Calculated properties

We ran ωB97M-V/C-PCM//B3LYP-D4 on the aqueous cleavage of the Si-Si bond of Si(OSiH3)(SiH3)(OH)-SiH3 (a cluster model of silicon with oxygen) by OH⁻ (3 further explicit waters, etchant at 1 mol/L, associative path) (remark: this method missed its lab check) and found that its G_rel of the product complex (25 °C, reference: infinitely separated reactants) is -130.1 kJ/mol.
When the aqueous cleavage of the Al-O bond of Al(OH)F(H2O)-OAl(OH)2(H2O) (a cluster model of Al2O3) by H2O2 (keeping its O-O bond) (3 further explicit waters, etchant at 1 mol/L, a path on which the metal first binds the new group) is calculated with r²SCAN-D4/SMD//B3LYP-D4 (remark: this method missed its lab check; includes the metal's uptake of water; the metal may hold too few waters; forms with a further bridge, which can be much lower, were left out), the G_rel of the product complex (25 °C, reference: infinitely separated reactants) is -0.6 kJ/mol.
When aqueous-phase Si–O bond scission by HF + H3O⁺ in the SiO2 model cluster Si(OSiH3)2(OCH3)-OSiH3 (3 further explicit waters, etchant at 1 mol/L, its parts already together, associative path) is calculated with r²SCAN-D4/SMD//B3LYP-D4 (remark: this method missed its lab check), the G_rel of the product complex (25 °C, reference: infinitely separated reactants) is 23.4 kJ/mol.
When the wet-etch step in which aqueous F⁻ breaks the Si-O bond of the SiO2 cluster model Si(OH)F2-OSi(OH)3 (3 further explicit waters, etchant at 1 mol/L, associative path) is calculated with r²SCAN-D4/SMD//B3LYP-D4 (remark: this method missed its lab check), the G_rel of the product complex (25 °C, reference: infinitely separated reactants) is -24.3 kJ/mol.
When the aqueous cleavage of the Ge-Ge bond of Ge(OGeH3)3-GeH3 (a cluster model of germanium under its native oxide) by OH⁻ (3 further explicit waters, etchant at 1 mol/L, associative path) is calculated with LC-ωPBE-D3(BJ)/SMD//B3LYP-D4 (remark: this method missed its lab check), the G_rel of the product complex (25 °C, reference: infinitely separated reactants) is 0.9 kJ/mol.
When Si-Si bond cleavage in SiH(SiH3)(OH)-SiH3 (a cluster model of silicon) by OH⁻ in aqueous solution (3 further explicit waters, etchant at 1 mol/L, associative path) is calculated with ωB97M-V/SMD//B3LYP-D4 (remark: this method missed its lab check), the G_rel of the product complex (25 °C, reference: infinitely separated reactants) is -104.1 kJ/mol.
When Hf–O bond cleavage by HF in the hafnium silicate cluster model HfF3-OSi(OH)3 in aqueous solution (3 further explicit waters, etchant at 1 mol/L, a path on which the metal first binds the new group) is calculated with ωB97M-V/C-PCM//B3LYP-D4 (remark: this method missed its lab check; includes the metal's uptake of water; the metal may hold too few waters; forms with a further bridge, which can be much lower, were left out), the G_rel of the product complex (25 °C, reference: infinitely separated reactants) is -131.3 kJ/mol.
We ran ωB97M-V/C-PCM//B3LYP-D4 on the aqueous cleavage of the Si-N bond of Si(OH)3-NHSi(OH)3 (a cluster model of silicon nitride) by water (3 further explicit waters, in pure water, associative path) (remark: this method missed its lab check) and found that its G_rel of the product complex (25 °C, reference: infinitely separated reactants) is -27.6 kJ/mol.
We ran PBE0-D3(BJ)/SMD//B3LYP-D4 on water attack on SiCl3-Cl with Si–Cl bond rupture in aqueous media (3 further explicit waters, in pure water, associative path) (remark: this method missed its lab check) and found that its G_rel of the product complex (25 °C, reference: infinitely separated reactants) is -36.8 kJ/mol.
When the aqueous cleavage of the Si-N bond of Si(NHSiH3)2(NH2)-NH2 (a cluster model of silicon nitride) by acid hydrolysis with H3O⁺ (3 further explicit waters, etchant at 1 mol/L, associative path) is calculated with LC-ωPBE-D3(BJ)/SMD//B3LYP-D4 (remark: this method missed its lab check), the G_rel of the product complex (25 °C, reference: infinitely separated reactants) is -93.2 kJ/mol.
When the aqueous cleavage of the Si-N bond of Si(OH)3-NHBH2 (a cluster model of SiBN) by HF with H3O⁺ (3 further explicit waters, etchant at 1 mol/L, its parts already together, associative path) is calculated with PBE0-D3(BJ)/SMD//B3LYP-D4 (remark: this method missed its lab check), the G_rel of the product complex (25 °C, reference: infinitely separated reactants) is -45.8 kJ/mol.
We ran ωB97M-V/SMD//B3LYP-D4 on the breaking of the Si–N linkage by the OH⁻ ion in water for hydrogen-rich nitride or polysilazane modeled as the SiH(NH2)2-NHSiH3 cluster (3 further explicit waters, etchant at 1 mol/L, associative path) (remark: this method missed its lab check) and found that its G_rel of the product complex (25 °C, reference: infinitely separated reactants) is -26.1 kJ/mol.